{"formula": "triclinic Cu11V6O26 (copper vanadium oxide)", "sg": "P-1", "xc": "Boltzmann equation in r2SCAN+U", "remark": "without scattering by spins", "ratio of maximum to minimum directional lattice thermal conductivity at room temperature from the Boltzmann transport equation with r2SCAN+U": 1.71, "lattice thermal conductivity along the least conductive direction at room temperature (BTE, r2SCAN+U) [W m-1 K-1]": 1.42, "average lattice thermal conductivity at room temperature from the Boltzmann transport equation with r2SCAN+U [W m-1 K-1]": 1.94, "average lattice thermal conductivity at room temperature for a grain size of 50 nm (r2SCAN+U) [W m-1 K-1]": 1.5}
{"formula": "monoclinic Cu2CoSiO5", "sg": "C2/m", "xc": "Boltzmann equation in r2SCAN+U", "remark": "without scattering by spins", "ratio of maximum to minimum directional lattice thermal conductivity at room temperature from the Boltzmann transport equation with r2SCAN+U": 2.86, "lattice thermal conductivity along the least conductive direction at room temperature (BTE, r2SCAN+U) [W m-1 K-1]": 2.54, "average lattice thermal conductivity at room temperature (r2SCAN+U) [W m-1 K-1]": 4.67}